Simulation summary

MgVO2 (space group R-3m)
functional: hybrid DFT (HSE06)
ΔE_f: -2.65 eV per atom

SmRhIn (space group P-62m, No. 189)
functional: DFT (PBE)
ΔE_f: -0.72 eV per atom

Ta5Co3Sn4 (space group P-43m, No. 215)
functional: DFT (r2SCAN)
ΔE_f: 0.16 eV per atom

SrHfF6 (space group Cmme, No. 67)
functional: DFT (PBE)
ΔE_f: -3.84 eV per atom

SrMo6S8 (space group R-3)
functional: DFT (r2SCAN)
ΔE_f: -1.06 eV per atom

Li2PbGeS4 (space group I-42m, No. 121)
functional: hybrid DFT (HSE06)
ΔE_f: -0.90 eV per atom

Ag3Au5S4 (space group P1, No. 1)
functional: r2SCAN+rVV10
ΔE_f: -0.08 eV per atom

Tl2AgAlF6 (space group Fm-3m, No. 225)
functional: DFT (r2SCAN)
ΔE_f: -2.60 eV per atom